the Ga_As substitutional defect near the Al₂O₃/In₀.₅Ga₀.₅As(110) interface (0.7 Å into the In0.5Ga0.5As from interface 1, the upper (110) face of In0.5Ga0.5As against Al2O3, at a site bonded to 1 Al + 2 Ga + 1 In) was studied in TASK (remark: one site in one model; one charge is only metastable; includes a wider rearrangement of the stack; the same calculation in HSE06 missed its lab check), where its Fermi level position above the In₀.₅Ga₀.₅As VBM where the stable charge state changes between +2 and +1 equals -0.35 eV and its Fermi level position above the In₀.₅Ga₀.₅As VBM where the stable charge state changes between +1 and 0 equals -0.12 eV.